Calculated properties

one added water molecule (whole or as two hydroxyls) in amorphous InGaZnO4 (cooled at 3 K/ps), at a site beside a void where it rests at charge 0 as two hydroxyls, with O bonded to In at 2.18 Å, In at 2.31 Å, Zn at 2.38 Å, and O bonded to Zn at 2.05 Å, In at 2.12 Å, In at 2.38 Å, Fermi level at the conduction band minimum, against water vapour by HSE06 (relaxed in HSE06) (remark: a learned potential made the glass; not checked against measurements, and a related check on crystals missed; without dispersion; one site in one model) → charged-state formation energy (q = 0) -0.39 eV
gas-phase reaction Al(iPr-amd)3 + H2O → Al(OH)(iPr-amd)2 + HiPr-amd, iPr-amd: N,N'-diisopropylacetamidinato by PBE0-D3(BJ) (remark: not checked against measurements) → reaction enthalpy at 298 K -3.5 kJ/mol, ΔS$_{rxn}$ at 298 K and 1 bar 91 J/(mol K)
(111)-cut slab of cubic HfO$_{2}$ (P$\bar{4}$3m) with 5 cationic layers and vacuum on both sides, at +1.5% biaxial strain, bare, held to its symmetry by r²SCAN+rVV10 (remark: not checked against measurements; keeps its phase only while its symmetry is held) → surface excess stress parallel to the cell edge of length 7.27 Å (positive values indicate tension) 5.78 N/m, surface stress τ transverse to the 7.27 Å unit-cell edge (τ > 0 tensile) 5.77 N/m, absolute in-plane shear surface stress parallel to the 7.27 Å cell edge 0.01 N/m
amorphous phosphosilicate with a 1:8 phosphorus-to-silicon atom ratio (represented by Si$_{32}$P$_{4}$O$_{74}$), reaction P-O + NH3 → P-NH2 + H-O of one molecule with one P-O bond, product of attack on P bonded to 4 O at one representative 1.56 Å bond, leaving O bonded to 1 P and 1 Si, 143° bond angle at that O by r²SCAN+rVV10 (remark: the glass is a bond-switching model) → P–O distance for the scissile bond (attacked to departing atom) 3.12 Å, P–N distance (attacked atom to the molecule's N) 1.62 Å, distance between the N of the molecule and the transferred H 3.94 Å, O···H distance (leaving atom to transferred atom) 0.99 Å
ClF$_{3}$ precursor or reactant on an unpassivated monoclinic ZrO$_{2}$($\bar{1}$11) surface, associative (non-dissociative) adsorption at 0.75 nm⁻² by RPBE-D3//r²SCAN+rVV10 (remark: not checked against measurements; at best metastable, as a reacted form is lower in r2SCAN+rVV10) → adsorption energy (negative if bound) -1.35 eV
hexagonal Be$_{5}$Sc (P6/mmm), relaxed using the r2SCAN functional by LAK + Boltzmann transport with a constant mean free path (remark: the same calculation in r2SCAN missed its lab check) → apparent Hall density at T = 295 K based on the magnitude of the average R$_{H}$ 3.89 ×10²² cm⁻³, 295 K Hall mobility per nm of MFP 1.36 cm2/V·s
zb-GaN with 12.5% of the cations replaced by Be and 4.17% of the N sites left vacant for charge compensation, zero stress, one Ga$_{42}$Be$_{6}$N$_{46}$ special quasirandom structure (SQS) by r2SCAN meta-GGA (remark: not checked against measurements) → a-axis lattice parameter 4.459 Å
cubic titanium mononitride (TiN) (Fm$\bar{3}$m), (553) facet, N-terminated (111) vicinal, no reconstruction, 2nd-lowest-energy step termination at mid-range μ in PBEsol, lowest CN = 2 (N), N step excess of +0.33 atoms per period over bulk and terrace contributions by LDA on rescaled PBEsol geometries (remark: not checked against measurements; may include a rearrangement that the flat terrace's cell can't make) → specific surface energy (chemical potentials midway between the pure elements' limits) 5.24 J/m^2
silicon (Si), C$_\text{Si}$ defect, electrically neutral by HSE06 (partly with r²SCAN force constants) + T-matrix (remark: not checked against measurements) → phonon frequency at the scattering resonance 7.1 THz
wurtzite GaN alloyed with Y at 16.7% of the cation sites, (0001) film, +1% biaxial strain, one Ga$_{40}$Y$_{8}$N$_{48}$ SQS by r2SCAN meta-GGA (remark: the same calculation in r2SCAN+rVV10 missed its lab check) → high-frequency dielectric constant perpendicular to the c axis 5.81, high-frequency dielectric constant parallel to the c axis 5.85
Ge–Si oxidation by HO$_{2}$⁻(aq) in SiGe modeled as the Ge(GeH$_{3}$)(SiH$_{3}$)(OH)-SiH$_{3}$ cluster, extra explicit H2O: 3, etchant: 1 mol/L, reaction type: multistep oxidation by LC-ωPBE-D3(BJ)/SMD//B3LYP-D4 (remark: this method missed its lab check; the change with temperature is unreliable; ωB97M-V's barriers for Ge and SiGe are far above those from measured etch rates) → log10 of the Eyring rate constant per bond (s⁻¹) at 80 °C and 1 M etchant 0.4
wurtzite AlN with 8.33% Zn and 8.33% Hf on the cation sublattice, zero stress, one Al$_{40}$Zn$_{4}$Hf$_{4}$N$_{48}$ special quasirandom structure (SQS) by HSE06 on r²SCAN+rVV10 geometries (remark: this method missed its lab check) → theoretical band gap (counting any defect levels) 3.74 eV
RuO(acac) adsorbate on Ru(0001), acac: acetylacetonate by rev-vdW-DF2 (remark: this method missed its lab check) → formation energy relative to Ru(s), CH$_{4}$(g), H$_{2}$O(g) and H$_{2}$(g) 4.71 eV
2-atom Sn cluster on the Co(0001) surface, adsorbed without reacting with the surface by r²SCAN+rVV10 (remark: this method missed its lab check) → energy of the heaped or upright form less the flat-lying form 2.46 eV
alpha-aluminium oxide, N$_\text{i}$ defect, -3 charge state, 1 × 10²⁰ defects per cm³, excluding scattering by free carriers, isotropic average by PBEsol (partly with r²SCAN force constants) + T-matrix and Boltzmann transport (remark: the same calculation in r2SCAN missed its lab check on dopants that give free carriers; the defect's scattering is probably a little low) → phonon thermal conductivity at 200 K 44.8 W/m·K, phonon thermal conductivity at 400 K 20.0 W/m·K, phonon thermal conductivity at 600 K 13.7 W/m·K
aluminum nitride (AlN), Pb$_\text{Al}$ defect, +1 charge state, 1 × 10²⁰ defects per cm³, excluding scattering by free carriers, isotropic average by r²SCAN + T-matrix and Boltzmann transport (remark: this method missed its lab check on dopants that give free carriers; the defect's scattering is probably a little low) → lattice thermal conductivity at 300 K with a boundary scattering length of 20 nm 29.3 W/m·K, lattice thermal conductivity at 300 K with a boundary scattering length of 100 nm 60.4 W/m·K, lattice thermal conductivity at 300 K with a boundary scattering length of 1000 nm 88.0 W/m·K